Calculated properties

Q: What does rev-vdW-DF2 give for monoclinic CuSnS3 (P2_1/m, No. 11)?
A: The formation energy is -0.30 eV per atom.

Task: estimate the r2SCAN result for the neutral V_N defect (site 2 of 3) in monoclinic InAl2N3 (Cc, No. 9) (36-site supercell).
Answer: net spin moment of the cell 1 μB and largest spin moment on one atom 0.049 μB

Task: estimate the LDA result for the neutral V_S defect in marcasite FeS2 (24-atom supercell, Fe-rich conditions).
Answer: formation energy 2.59 eV

Q: What does PBEsol give for a (11-20) slab of rhombohedral MgVN2 (R-3m, No. 166) (5.8 Å thick film)?
A: The net magnetic moment is 0.00 μB per atom.

Q: What does vdW-DF2 give for a sheet of orthorhombic Ni2BiS (Pmma, No. 51) (1 ML)?
A: The density of states within about 0.2 eV of the Fermi level is 0.549 states/eV per atom.

Q: What does HSE06 give for tetragonal Ag5F4Br (I4/m, No. 87)?
A: The formation energy is -0.96 eV per atom.

Task: estimate the SOGGA result for a (100) slab of tetragonal NpOSe (P4/nmm, No. 129) (7.6 Å thick film).
Answer: net magnetic moment 1.00 μB per atom

Task: estimate the PBEsol result for trigonal IrPt4Ni7 (P-3m1, No. 164).
Answer: elastic constant C13 151.3 GPa, elastic constant C33 414.9 GPa, elastic constant C44 99.15 GPa, largest spin moment on one atom 0.768 μB and Poisson's ratio (Hill average) 0.304

Q: What does r2SCAN give for tetragonal Sc3RhGa2 (P4/mmm, No. 123)?
A: The density of states within about 0.4 eV of the Fermi level is 0.453 states/eV per atom.

Q: What does r2SCAN give for a (100) slab of tetragonal PuOCl (P4/nmm, No. 129) (5.9 Å thick film)?
A: The largest spin moment on one atom is 4.991 μB.

Q: What does PBEsol give for monoclinic PdCu5Zn6 (C2/m, No. 12)?
A: The lattice constant a is 3.816 Å, the lattice constant b is 11.44 Å and the lattice constant c is 6.921 Å.

Task: estimate the HSE06 result for a (0001) film of Y3Co2 (around 12 Å in thickness).
Answer: density of states within about 0.2 eV of the Fermi level 0.651 states/eV per atom

Q: What does r2SCAN+rVV10 give for orthorhombic CoTeBr (Pmmn, No. 59)?
A: The lattice constant a is 3.613 Å, the lattice constant b is 5.123 Å, the lattice constant c is 7.486 Å, the density is 6.385 g/cm³, the mean distance to the nearest neighbour is 2.452 Å and the mean spacing of the layers is 7.486 Å.

Q: What does rVV10 give for trigonal NbW3S6Se2 (P3m1, No. 156)?
A: The density of states within about 0.4 eV of the Fermi level is 0.219 states/eV per atom.

Q: What does PBEsol give for the K_La defect (9-fold site) in tetragonal ordered La4As2.5P0.5 (I-4, No. 82) (1 out of 16) (remark: doubtful)?
A: The substitution energy is 1.52 eV.

Task: estimate the HSE06 result for a (010) slab of monoclinic Sc2InN3 (C2/c, No. 15) (4.8 Å thick film).
Answer: theoretical smallest direct gap 0.416 eV